DFT results

| Crystal | Case | Method | Remark | Result |
|---|---|---|---|---|
| Ru(0001) surface with a full monolayer of hydrogen adsorbed at fcc sites | reaction Hf(NMe2)4 → C8H23HfN4* + H* (by C-H scission; Hf(NMe2)4 = tetrakis(dimethylamido)hafnium), 1.01 nm² supercell | RPBE//r2SCAN+rVV10 | r2SCAN+rVV10 missed its lab check on barriers; from a constrained structure, not a true saddle | ETS − EIS, with the adsorbed state as initial state (IS) 0.49 eV; ΔETS (vs. separated reactants) 1.80 eV |
| (110) face of molybdenum with a half monolayer of atomic oxygen adsorbed in threefold hollow positions (2×1 periodicity) | reaction HfCp(NMe2)3 → Hf(C5H5)(NMe2)2* + NMe2* (HfCp(NMe2)3 = (cyclopentadienyl)tris(dimethylamido)hafnium), 1.12 nm² supercell | RPBE//r2SCAN+rVV10 | not checked against measurements | annealed-surface reaction energy, separated reactants to adsorbed products 0.81 eV |
| Si₀.₅Ge₀.₅(100)-(2×1):H (1 H per dimer atom) | reaction PH2(tBu) → PH(tBu)* + H* (PH2(tBu) = (tert-butyl)phosphine), 1.22 nm² supercell | rev-vdW-DF2//r2SCAN+rVV10 | r2SCAN+rVV10 missed its lab check on barriers; one random arrangement of the alloy | ETS − EIS, with the adsorbed state as initial state (IS) 0.81 eV; ΔETS (vs. separated reactants) 0.47 eV |
| pristine Pt(111) | HfCl4 adsorbed on a full inhibitor layer of butylphosphonic acid (bound by BuPO3H2 → PC4H10O3* + ½ H2; 4.8 per nm²), less one molecule per cell,, 1.67 nm² supercell | transition-state theory on r2SCAN+rVV10 | not checked against measurements; the reference layer relaxed to a lower form; with estimated vibrations | Arrhenius parameter Ea of molecular desorption at 250 °C 2.53 eV; log10(A_des / s⁻¹) for molecular desorption at 250 °C 17.2; log10(k_des/s⁻¹) for molecular desorption at 150 °C -13.0; log10(k_des/s⁻¹) for molecular desorption at 250 °C -7.2; log10(k_des/s⁻¹) for molecular desorption at 350 °C -3.3 |
| pristine Cu(111) | reaction Ru(tmm)(CO)3 → Ru(tmm)(CO)2* + CO* (Ru(tmm)(CO)3 = tricarbonyl(trimethylenemethane)ruthenium) at a full inhibitor layer of isopropanol (bound by iPrOH → C3H7O* + ½ H2; 3.4 per nm²), 1.48 nm² supercell | optB88-vdW//r2SCAN+rVV10 | not checked against measurements; the inhibitors move aside, over an unknown barrier; the top may be a constrained point on the way into the layer | ΔETS (vs. separated reactants) 0.79 eV; inhibitor-induced shift in transition-state energy (inhibited minus uninhibited surface, each at its best site) 0.83 eV |
| amorphous SiO₂ with 4.1 OH per 100 Å² of surface | reaction Ru(tmm)(CO)3 → Ru(tmm)(CO)2* + CO (Ru(tmm)(CO)3 = tricarbonyl(trimethylenemethane)ruthenium) at a full inhibitor layer of octylphosphonic acid (bound by OctPO3H2 + OH* → PC8H18O3* + H2O; 4.1 per nm²), less one molecule per cell,, 1.45 nm² supercell | ωB97M-V//r2SCAN+rVV10 | not checked against measurements; a higher saddle may lie on the way; from a constrained structure, not a true saddle; one patch of a glass that a learned potential made; the reference layer relaxed to a lower form; the slab has a lower form | ΔETS (vs. separated reactants) 1.70 eV; ETS − EIS, with the adsorbed state as initial state (IS) 2.33 eV; inhibitor-induced shift in transition-state energy (inhibited minus uninhibited surface, each at its best site) 0.87 eV |
| wurtzite CoO(0001) with 5.7 bridging OH per nm² (a model of native cobalt oxide) | MoO2Cl2 adsorbed on a full inhibitor layer of 3-hexyne (bound by hexyne + H* → C6H11*; 2.8 per nm²), less one molecule per cell,, 10 Pa gas pressure, 1.40 nm² cell | transition-state theory on HSE06-D3(BJ)//r2SCAN+rVV10 | not checked against measurements; with estimated vibrations | lg θeq for molecular adsorption at 400 °C, with no reactions considered 0.0 |
| amorphous Al₂O₃ with 7.2 OH per 100 Å² of surface | reaction O-[C3H9Si]* + WOCl4 → O-WCl4(O[C3H9Si])* at a full inhibitor layer of (dimethylamino)trimethylsilane (bound by SiMe3(NMe2) + H* → SiC3H9* + C2H7N; 2.7 per nm²), 1.11 nm² supercell | optB88-vdW//r2SCAN+rVV10 | not checked against measurements; one patch of a glass that a learned potential made; the slab has a lower form | ΔETS (vs. separated reactants) 0.65 eV; ETS − EIS, with the adsorbed state as initial state (IS) 1.54 eV; ΔEr for forming the adsorbed products from the non-interacting reactants -0.99 eV |
| amorphous MoO₃ with 4.1 OH/nm² (model of the native oxide on Mo) | reaction O-H* + HfCl4 → O-HfCl3* + HCl at a full inhibitor layer of ethanol (bound by EtOH + OH* → C2H5O* + H2O; 3.4 per nm²), less one molecule per cell,, 1.46 nm² supercell | rev-vdW-DF2//r2SCAN+rVV10 | not checked against measurements; from a constrained structure, not a true saddle; one patch of a glass that a learned potential made; the products lie above the transition state | ΔETS (vs. separated reactants) -0.46 eV; inhibitor-induced shift in transition-state energy (inhibited minus uninhibited surface, each at its best site) 0.03 eV |
| bare NiAl(110) slab | reaction [C4H9S]* + MoO2Cl2 → Cl* + [C4H9S]MoO2Cl at a full inhibitor layer of butanethiol (bound by BuSH → C4H9S* + ½ H2; 6.5 per nm²), 0.92 nm² supercell | rev-vdW-DF2//r2SCAN+rVV10 | not checked against measurements | energy of the separated products relative to the separated reactants 0.23 eV |
| amorphous HfO₂ with 6.7 OH per 100 Å² of surface | reaction OctPO3H2* → OctPO3H2 at a full inhibitor layer of octylphosphonic acid (bound by OctPO3H2 + OH* → PC8H17O3* + H* + H2O; 5.0 per nm²), 1.19 nm² supercell | rev-vdW-DF2//r2SCAN+rVV10 | r2SCAN+rVV10 missed its lab check on layers' densities and losses; from a constrained structure, not a true saddle; one patch of a glass that a learned potential made | kinetic barrier 0.30 eV |
| pristine W(110) | reaction [C6H5N]H* + SiH(NMe2)3 → [C6H5N]SiH(NMe2)2* + HNMe2 (SiH(NMe2)3 = tris(dimethylamino)silane) at a full inhibitor layer of aniline (bound by aniline → C6H6N* + ½ H2; 2.7 per nm²), 1.48 nm² supercell | r2SCAN+rVV10 | - | shorter reacting H–N bond distance at the saddle point 1.03 Å; longer reacting H-N distance at the transition state 1.94 Å; shorter reacting Si–N bond distance at the saddle point 1.97 Å; longer reacting Si-N distance at the transition state 2.42 Å |